DFT results

At the PBEsol level, monoclinic (P21/c) HfO2 with Ta on 12.5% of the cation sites and N on 6.25% of the anion sites (stress-free, one quasi-random Hf28Ta4O60N4 cell) shows a mean static k value at fixed strain of 19.7, a lowest principal clamped static permittivity ε^S of 16.0, an intermediate principal clamped static permittivity ε^S of 21.3 and a largest principal static relative permittivity ε^S of 21.9.
At the HSE06 level, a nearest-neighbor H_i–O_i pair in alpha-Al2O3 (charge 0, spin 1/2, about C1 symmetry, nucleus: O with 2 Al at 1.80 to 1.89 Å and 1 O at 1.86 Å, part of the defect and with the most spin) (remark: this charge is never the stable one) shows a p contribution to the site's PAW-sphere spin magnetisation of 0.524 electrons.
According to PBE0-D3(BJ)//ωB97X-D3(BJ), the dissociative attachment process e + ScOF → F⁻ + ScO in the gas phase (remark: not checked against measurements) has a thermochemical onset at 0 K of 2.68 eV.
At the PBEsol level, the band of the O-H stretch of weakly hydrogen-bonded OH bonded to three In (the higher in wavenumber of 2 such; one mode per cell) at the reacting site after the step O-H* + HfCl4 → O-HfCl3* + HCl on hydroxylated bixbyite-type In2O3(111) (3.4 bridging OH nm⁻²) (cell covering 1.8 square nanometres) (remark: the product may have lower forms) shows a mean bond distance of the stretching bonds of 0.988 Å.